Computed values

Heusler Ni2CuSn was studied in PBEsol, where its energy of formation equals -0.18 eV/atom.

Fe3In intermetallic (space group Fm-3m, no. 225) was studied in PBEsol+DMFT, where its largest lasting moment of a d shell in the paramagnet equals 2.390 μB and its largest instantaneous moment of a d shell equals 2.651 μB.

Within r²SCAN+rVV10, ordered HfSe1.25S0.75 (space group Pm, no. 6) is found to have an energy of formation of -1.67 eV/atom.

Within EAM (force field), ZrNi5Ag2 (space group I4/mmm) is found to have a lowest optical phonon at the zone centre (negative if imaginary) of 89.84 cm⁻¹.